Relaxed structures from a DFT study of CH3CCHCCH2 adsorbed on Al-terminated NiAl(100)

They can include metastable forms and reference structures, such as a clean host or a free molecule. Learned potentials proposed many of the starting structures, and made any amorphous part.

A slab (Al48C5H6Ni36), relaxed in rev-vdW-DF2 with the first 48 atoms held:
95
Lattice="10.3862 0 0 -3.9947 9.5872 0 0 0 25" pbc="T T F"
Al 1.997 0.4 6
Al 5.992 1.198 6
Al -0.399 1.997 6
Al 3.595 2.796 6
Al 7.59 3.595 6
Al 1.198 4.394 6
Al 5.193 5.193 6
Al -1.198 5.992 6
Al 2.796 6.791 6
Al 6.791 7.59 6
Al 0.399 8.389 6
Al 4.394 9.188 6
Ni 0 0 7.44
Ni 3.995 0.799 7.44
Ni 7.989 1.598 7.44
Ni 1.598 2.397 7.44
Ni 5.593 3.196 7.44
Ni -0.799 3.995 7.44
Ni 3.196 4.794 7.44
Ni 7.19 5.593 7.44
Ni 0.799 6.392 7.44
Ni 4.794 7.19 7.44
Ni -1.598 7.989 7.44
Ni 2.397 8.788 7.44
Al 1.997 0.4 8.881
Al 5.992 1.198 8.881
Al -0.399 1.997 8.881
Al 3.595 2.796 8.881
Al 7.59 3.595 8.881
Al 1.198 4.394 8.881
Al 5.193 5.193 8.881
Al -1.198 5.992 8.881
Al 2.796 6.791 8.881
Al 6.791 7.59 8.881
Al 0.399 8.389 8.881
Al 4.394 9.188 8.881
Ni 0 0 10.321
Ni 3.995 0.799 10.321
Ni 7.989 1.598 10.321
Ni 1.598 2.397 10.321
Ni 5.593 3.196 10.321
Ni -0.799 3.995 10.321
Ni 3.196 4.794 10.321
Ni 7.19 5.593 10.321
Ni 0.799 6.392 10.321
Ni 4.794 7.19 10.321
Ni -1.598 7.989 10.321
Ni 2.397 8.788 10.321
Al 1.997 0.419 11.716
Al 0.414 8.369 11.741
Al 6.02 1.2 11.795
Al -0.426 2.077 11.796
Al 3.6 2.772 11.767
Al 7.608 3.63 11.831
Al 1.189 4.381 11.796
Al 5.235 5.199 11.779
Al -1.194 5.928 11.807
Al 2.809 6.776 11.773
Al 6.771 7.579 11.756
Al 4.337 9.193 11.751
Ni 10.32 0.057 13.033
Ni -1.588 7.977 13.031
Ni 5.588 3.187 13.232
Ni 3.263 4.755 13.171
Ni 0.787 6.354 13.235
Ni 4.017 0.725 13.261
Ni 1.56 2.376 13.266
Ni 4.815 7.196 13.297
Ni 2.309 8.714 13.268
Ni 8.056 1.7 13.371
Ni 7.245 5.718 13.407
Ni -0.771 4.018 13.564
Al 1.995 0.339 14.455
Al 4.313 9.194 14.504
Al 5.997 1.189 14.615
Al 3.59 2.75 14.601
Al 5.2 5.184 14.622
Al 2.807 6.728 14.599
Al 6.78 7.777 14.637
Al 7.535 3.654 14.692
Al 1.314 4.399 14.651
Al 0.351 8.34 14.672
Al -0.298 1.839 14.846
Al -1.186 6.161 14.809
C -2.891 8.996 16.105
C -0.738 7.556 16.295
C 0.329 0.67 16.532
C -1.668 8.612 16.686
H 9.782 0.388 17.055
H 0.982 6.463 17.118
H 0.923 1.29 17.23
C 0.145 7.095 17.461
H -1.334 9.203 17.563
H 0.583 7.949 18.011
H -0.432 6.498 18.188

A slab (Al48C5H6Ni36), relaxed in rev-vdW-DF2 with the first 48 atoms held:
95
Lattice="10.3862 0 0 -3.9947 9.5872 0 0 0 25" pbc="T T F"
Al 1.997 0.4 6
Al 5.992 1.198 6
Al -0.399 1.997 6
Al 3.595 2.796 6
Al 7.59 3.595 6
Al 1.198 4.394 6
Al 5.193 5.193 6
Al -1.198 5.992 6
Al 2.796 6.791 6
Al 6.791 7.59 6
Al 0.399 8.389 6
Al 4.394 9.188 6
Ni 0 0 7.44
Ni 3.995 0.799 7.44
Ni 7.989 1.598 7.44
Ni 1.598 2.397 7.44
Ni 5.593 3.196 7.44
Ni -0.799 3.995 7.44
Ni 3.196 4.794 7.44
Ni 7.19 5.593 7.44
Ni 0.799 6.392 7.44
Ni 4.794 7.19 7.44
Ni -1.598 7.989 7.44
Ni 2.397 8.788 7.44
Al 1.997 0.4 8.881
Al 5.992 1.198 8.881
Al -0.399 1.997 8.881
Al 3.595 2.796 8.881
Al 7.59 3.595 8.881
Al 1.198 4.394 8.881
Al 5.193 5.193 8.881
Al -1.198 5.992 8.881
Al 2.796 6.791 8.881
Al 6.791 7.59 8.881
Al 0.399 8.389 8.881
Al 4.394 9.188 8.881
Ni 0 0 10.321
Ni 3.995 0.799 10.321
Ni 7.989 1.598 10.321
Ni 1.598 2.397 10.321
Ni 5.593 3.196 10.321
Ni -0.799 3.995 10.321
Ni 3.196 4.794 10.321
Ni 7.19 5.593 10.321
Ni 0.799 6.392 10.321
Ni 4.794 7.19 10.321
Ni -1.598 7.989 10.321
Ni 2.397 8.788 10.321
Al 1.213 4.374 11.741
Al -1.199 6.012 11.716
Al 1.987 0.387 11.796
Al 6.034 1.205 11.779
Al -0.395 1.933 11.806
Al 3.607 2.781 11.773
Al 7.57 3.585 11.757
Al 5.136 5.198 11.751
Al 2.824 6.793 11.795
Al 6.764 7.67 11.796
Al 0.404 8.365 11.767
Al 4.411 9.223 11.83
Ni -0.789 3.982 13.031
Ni 7.123 5.651 13.033
Ni 4.061 0.76 13.17
Ni 1.584 2.36 13.237
Ni 2.391 8.78 13.233
Ni 5.613 3.202 13.296
Ni 3.107 4.718 13.27
Ni 0.821 6.318 13.261
Ni -1.637 7.97 13.267
Ni 8.044 1.724 13.408
Ni 4.861 7.294 13.37
Ni 0.027 0.025 13.564
Al 5.111 5.201 14.503
Al -1.201 5.932 14.453
Al 5.998 1.19 14.622
Al 3.605 2.733 14.6
Al 7.577 3.783 14.637
Al 2.801 6.781 14.614
Al 0.393 8.343 14.6
Al 2.112 0.406 14.653
Al 1.148 4.347 14.674
Al 4.339 9.247 14.691
Al -0.389 2.168 14.812
Al 6.891 7.434 14.845
C 8.292 5.004 16.103
C 0.058 3.564 16.297
C 7.517 6.266 16.531
C -0.873 4.621 16.686
H 1.777 2.472 17.122
H 6.584 5.988 17.056
H -2.272 6.885 17.226
C 0.939 3.102 17.464
H -0.541 5.215 17.563
H 1.375 3.954 18.018
H 0.361 2.502 18.188

A slab (Al48C5H6Ni36), relaxed in rev-vdW-DF2 with the first 48 atoms held:
95
Lattice="10.3862 0 0 -3.9947 9.5872 0 0 0 25" pbc="T T F"
Al 1.997 0.4 6
Al 5.992 1.198 6
Al -0.399 1.997 6
Al 3.595 2.796 6
Al 7.59 3.595 6
Al 1.198 4.394 6
Al 5.193 5.193 6
Al -1.198 5.992 6
Al 2.796 6.791 6
Al 6.791 7.59 6
Al 0.399 8.389 6
Al 4.394 9.188 6
Ni 0 0 7.44
Ni 3.995 0.799 7.44
Ni 7.989 1.598 7.44
Ni 1.598 2.397 7.44
Ni 5.593 3.196 7.44
Ni -0.799 3.995 7.44
Ni 3.196 4.794 7.44
Ni 7.19 5.593 7.44
Ni 0.799 6.392 7.44
Ni 4.794 7.19 7.44
Ni -1.598 7.989 7.44
Ni 2.397 8.788 7.44
Al 1.997 0.4 8.881
Al 5.992 1.198 8.881
Al -0.399 1.997 8.881
Al 3.595 2.796 8.881
Al 7.59 3.595 8.881
Al 1.198 4.394 8.881
Al 5.193 5.193 8.881
Al -1.198 5.992 8.881
Al 2.796 6.791 8.881
Al 6.791 7.59 8.881
Al 0.399 8.389 8.881
Al 4.394 9.188 8.881
Ni 0 0 10.321
Ni 3.995 0.799 10.321
Ni 7.989 1.598 10.321
Ni 1.598 2.397 10.321
Ni 5.593 3.196 10.321
Ni -0.799 3.995 10.321
Ni 3.196 4.794 10.321
Ni 7.19 5.593 10.321
Ni 0.799 6.392 10.321
Ni 4.794 7.19 10.321
Ni -1.598 7.989 10.321
Ni 2.397 8.788 10.321
Al 1.979 0.409 11.759
Al 5.995 1.194 11.779
Al -0.411 1.999 11.78
Al 3.59 2.798 11.773
Al 7.578 3.577 11.776
Al 1.189 4.415 11.771
Al 5.204 5.158 11.762
Al -1.182 6.003 11.77
Al 2.802 6.779 11.761
Al 6.827 7.597 11.752
Al 0.391 8.4 11.76
Al 4.382 9.19 11.761
Ni 4.864 7.152 13.135
Ni 3.971 0.806 13.204
Ni -0.841 3.991 13.222
Ni 7.226 5.606 13.203
Ni 2.366 8.782 13.237
Ni 6.345 9.567 13.21
Ni 7.956 1.562 13.329
Ni 1.601 2.456 13.275
Ni 5.569 3.117 13.307
Ni 3.215 4.763 13.279
Ni 0.808 6.487 13.266
Ni -1.561 8.016 13.318
Al 1.939 0.438 14.553
Al -0.403 1.996 14.612
Al 7.567 3.604 14.619
Al 1.151 4.473 14.569
Al 5.246 5.194 14.579
Al -1.192 5.981 14.616
Al 2.886 6.777 14.554
Al 6.793 7.589 14.605
Al 4.391 9.104 14.599
Al 5.981 1.155 14.725
Al 3.581 2.81 14.707
Al 0.39 8.425 14.714
C 5.046 0.491 16.406
H 1.974 8.115 16.619
C 3.518 2.477 16.669
C 1.056 8.707 16.756
C 4.138 1.352 17.137
H 1.658 3.408 17.281
C 2.708 3.312 17.616
H 0.417 8.357 17.577
H 3.103 4.343 17.654
H 3.942 1.037 18.179
H 2.7 2.905 18.641
